Simulation summary

According to r2SCAN+D3(BJ)-ATM, BaZnMgTe3 [Cmcm] has a hole mass (harmonic mean over directions) of 0.376 m_e. According to r2SCAN+D3(BJ), ordered In$_{0.5}$Ga$_{1.5}$Te$_5$ [#8] (remark: doubtful) has a hole mass (harmonic mean over directions) of 0.431 m_e. At the vdW-DF2 level, ordered Mg$_{0.8}$Zn$_{0.2}$S [#160] shows a hole mass (harmonic mean over directions) of 0.632 m_e. According to DFT-PBEsol, Sr$_2$LuBiO$_6$ [#12] (remark: doubtful) has a hole mass (harmonic mean over directions) of 1.385 m_e. At the DFT-PBEsol level, CaAg$_2$SeTe [#156] shows a hole mass (harmonic mean over directions) of 0.169 m_e, a shear modulus (Hill average) of 19.97 GPa, a Young's modulus (Hill average) of 53.44 GPa, an elastic constant C11 of 84.96 GPa and an elastic constant C12 of 43.91 GPa. According to DFT-r2SCAN, Na$_2$CdSiS$_2$Se$_2$ [#42] (remark: doubtful) has a hole mass (harmonic mean over directions) of 1.021 m_e. At the DFT-HSE06 level, aluminum orthoarsenate [#216] (remark: doubtful) shows a hole mass (harmonic mean over directions) of 1.724 m_e. At the DFT-PBEsol level, YScNb$_2$O$_8$ [#3] shows a hole mass (harmonic mean over directions) of 1.873 m_e and a highest zone-centre vibration of the computed cell of 799.5 cm⁻¹. According to r2SCAN+rVV10, lutetium scandium oxide [#11] has a hole mass (harmonic mean over directions) of 1.054 m_e. At the DFT-PBEsol level, AsVO$_4$ [#141] shows a hole mass (harmonic mean over directions) of 0.535 m_e. At the r2SCAN+D3(BJ) level, ordered Cd$_{0.4}$Zn$_{0.6}$S$_{0.6}$Se$_{0.4}$ [#160] shows a hole mass (harmonic mean over directions) of 0.436 m_e. At the DFT-PBEsol level, Ba4TeO3 [Pm-3m] shows a hole mass (harmonic mean over directions) of 0.440 m_e, a shear modulus (Hill average) of 28.75 GPa, a Young's modulus (Hill average) of 72.23 GPa, a highest zone-centre vibration of the computed cell of 222.6 cm⁻¹, a Poisson's ratio (Hill average) of 0.256 and a longitudinal speed of sound in a polycrystal of 4.025 km/s. According to MS-B86bl, NaAlTe$_2$ [#166] has a hole mass (harmonic mean over directions) of 0.394 m_e. At the DFT-PBEsol level, ordered Hg$_{0.25}$Zn$_{0.75}$Te [#156] shows a hole mass (harmonic mean over directions) of 0.137 m_e, a shear modulus (Hill average) of 20.18 GPa, a Young's modulus (Hill average) of 52.97 GPa, an elastic constant C11 of 74.27 GPa and an elastic constant C12 of 35.24 GPa. According to DFT-PBEsol, sodium indate [#166] (remark: doubtful) has a hole mass (harmonic mean over directions) of 1.442 m_e. At the BEEF-vdW level, Cd2HfSnO6 [R3] shows a hole mass (harmonic mean over directions) of 2.597 m_e.